compound & system & functional & remark & minimum Si-Sr distance between adsorbate Si and surface Sr [Å] & minimum Cl-Sr distance between adsorbate Cl and surface Sr [Å] & minimum H-Sr distance between adsorbate H and surface Sr [Å] & minimum Si-O distance between adsorbate Si and surface O [Å] & largest Si-Cl bond length change, adsorbed minus free molecule [Å] & largest Si-H bond length change, adsorbed minus free molecule [Å] \\
\hline
SrO-terminated tetragonal SrTiO$_{3}$(001), hydroxylated with 3.3 two-Sr-bridging OH and 3.3 lattice OH per nm², with SiH$_{2}$Cl$_{2}$ adsorbed & adsorbed as the whole molecule, 0.83 per square nanometre & r²SCAN+rVV10 & partly dissociated, with a bond stretched by over 18%; the real surface's reconstruction is left out; the surface is metastable, as it has a lower form; at best metastable, as a reacted form is lower in r2SCAN+rVV10; a bond of the surface opens & 3.08 & 2.90 & 2.48 & 1.76 & 0.456 & 0.072 \\